At the r²SCAN+rVV10 level, a Cl atom (in ClGa; bonded to Ga) of reacted GaCl3 (split into ClGa (on Co) and 2 × Cl (on Co)) on adsorbate-free Co(0001) (surface coverage 1.19 nm⁻²) (remark: other products may be lower) shows a Cl–Ga bond length of 2.12 Å and a perpendicular height above the outermost heavy atom of the adsorbate-free substrate of 4.1 Å.

At the r²SCAN+rVV10 level, a Cl atom (bonded to Ga of the surface) of reacted SiHCl3 (split into Cl2HSi (on As) and Cl (on Ga)) on bare GaAs(110) (coverage 0.74 per nm²) (remark: other products may be lower) shows a length of the Cl-Ga bond to the substrate of 2.18 Å and a perpendicular height above the outermost heavy atom of the adsorbate-free substrate of 1.6 Å.